DFT results

| Formula | Space group | Method | Result |
|---|---|---|---|
| InAg$_{2}$Sb (indium silver antimonide) | No. 11 | PET-OMat-S (machine-learned potential) | arithmetic mean of the Voigt and Reuss shear moduli 14.87 GPa; E$_{VRH}$ 41.17 GPa; ν (Hill average) 0.385; longitudinal wave velocity of the polycrystalline aggregate 3.087 km s⁻¹; speed of sound (shear waves, polycrystal) 1.337 km s⁻¹; Debye temperature Θ$_{D}$ from the average sound velocity 159.1 K |
| RbKNaAs | P63mc | hybrid DFT (HSE06) | CBM effective mass 0.13 m_0 |